{"formula": "gaseous MnCp(C2Me2)(CO)⁻", "case": "quartet, anion of: (2-butyne)(carbonyl)(cyclopentadienyl)manganese", "xc": "ωB97X-D3(BJ)", "remark": "a ground state's spin is unsure", "Mn Hirshfeld charge [e]": 0.16, "Hirshfeld fragment charge of Cp [e]": -0.51, "Hirshfeld charge on the 2-butyne ligand [e]": -0.38, "Hirshfeld partial charge on the carbonyl (CO) ligand [e]": -0.27, "Hirshfeld ρs(Mn)": 3.19, "Cp spin population (Hirshfeld)": 0.18}